Fe2CoB2(201) surface (P4/mbm) / RPBE / RPBE E_ads(H2S, molecular): -0.25 eV
NdPd2Ge (Pnma), (101) surface / RPBE / RPBE E_ads(H2S, molecular): -0.43 eV